[DFT (r2SCAN)] Pb2ZrTiO6 (PZT 50/50) (R3m), point defect Au_Ti: distance from the Au atom to its nearest neighbour, O (charge 0) = 2.00 Å, displacement of the Au atom from the lattice site (charge 0) = 0.11 Å, distance from the Au atom to its nearest neighbour, O (charge -1) = 2.00 Å, displacement of the Au atom from the lattice site (charge -1) = 0.08 Å, distance from the Au atom to its nearest neighbour, O (charge -3) = 2.00 Å, displacement of the Au atom from the lattice site (charge -3) = 1.05 Å